bare Cu(111) surface, reaction [C6H6N]* + HfCpCl3 → Cl* + [C6H6N]Hf(C5H5)Cl2 (HfCpCl3 = trichloro(cyclopentadienyl)hafnium) at a full inhibitor layer of aniline (bound by aniline → C6H6N* + ½ H2; 5.4 per nm²), less one molecule per cell,, 1.48 nm² cell by r²SCAN+rVV10 => Bader net atomic charge of the reacting Cu at the saddle point 0.04 e, Bader net atomic charge of the reacting N at the saddle point -1.19 e, Bader net atomic charge of the reacting Hf at the saddle point 2.27 e, Bader net atomic charge of the reacting Cl at the saddle point -0.64 e